HSE06 run on polar orthorhombic HfO2 (Pca21), complex formed by a substitutional titanium impurity at the hafnium site and a substitutional zirconium impurity at the hafnium site (Ti(Hf)–Zr(Hf)), charge -2, spin 1, about C1 symmetry, nucleus: Hf with 7 O at 2.06 to 2.28 Å, 3.51 Å from the atom with the most spin (remark: hardly checked against measurements for such a metal; the electron may be partly the host's own; the isotropic part lacks core polarization) finished: hafnium-177 hyperfine interaction tensor eigenvalue closest to zero = 2.58 MHz, principal component of A(¹⁷⁷Hf) with the second-largest magnitude = 2.78 MHz, hafnium-177 hyperfine interaction tensor eigenvalue farthest from zero = 3.07 MHz